In6AsSb5 in P4mm, No. 99 was studied in PBEsol, where its a-axis lattice constant equals 5.668 angstrom and its cell parameter along the c axis equals 9.732 angstrom.

The point defect N_i^{0} in Zr5Sb3P in P63/mcm, No. 193 (36-atom cell, μi = μi(pure element)) was studied in PBEsol, where its defect formation enthalpy ΔHf equals 0.54 eV.

A free-standing 2D crystal of Sb4S3Te3 in P2/m, No. 10 (thickness of 2 layers) was studied in r²SCAN+D3(BJ) (remark: doubtful: the cells may differ in a second way, such as a distortion that only some of them made, so their differences needn't come from the stated change), where its CBM depth below vacuum equals 4.79 eV.

TiRhAs in F-43m, No. 216 was studied in PBEsol, where its wavenumber of the lowest-lying optical phonon at the Brillouin zone centre (negative if imaginary) equals 220.8 1/cm, its average ε∞ equals 18.57, its directionally averaged long-wavelength refractive index equals 4.309 and its signed birefringence (nε − nω) equals 0.000.

Within r²SCAN+rVV10, the point defect V_Pb^{0} (site 2 of 4) in Mg3Pb5S8 in Amm2, No. 38 (32-atom cell, μi = μi(pure element)) (remark: doubtful) is found to have a defect formation enthalpy ΔHf of 2.17 eV.

ZrFeCo4 in F-43m, No. 216 was studied in PBEsol, where its total magnetic moment per atom equals 1.24 Bohr magnetons per atom.

As measured, Pd3In7 (Im-3m) has a = 9.428 Å (Ru3Sn7 type, grown from In flux, powder XRD). Within r2SCAN, Pd3In7 in Im-3m, No. 229 is found to have an a-axis lattice constant of 9.512 angstrom.

A (11-20)-oriented film of Y2PtTe (film thickness ~12 Å, plane indexed on the ordered lattice, Pd replacing the outermost Pt atoms) was studied in PBEsol, where its mean distance to the closest neighbouring atom equals 2.830 angstrom, its thickness between the outermost atoms equals 10.72 angstrom and its separation between a replacement atom and the closest atom in the rest of the thin film equals 2.769 angstrom.

Within BLYP, Sr2CuO2Cl in R-3m, No. 166 is found to have a computed widest band gap in the vicinity of the Fermi level of 2.594 eV and a computed E_LUMO − E_HOMO of 2.594 eV.

Within PET-OMat-S (machine-learned potential), Nb8Ru in I4/mmm, No. 139 is found to have a mean atomic volume of 17.8 Å3/atom.

Within PET-OMat-S (machine-learned potential), Ti2PtAl3 in P63/mmc, No. 194 is found to have an arithmetic mean of the Voigt and Reuss shear moduli of 84.92 GPa, a polycrystalline Young's modulus (Hill) of 210.7 GPa, a c11 of 235.9 GPa, a c12 of 64.78 GPa, a c13 of 89.24 GPa and a c33 of 266.6 GPa.

Within HSE06, the (100) surface of Cd2Hg2ZnSe5 in I-4m2 (8.5 Å film) is found to have a CBM depth below vacuum of 4.32 eV.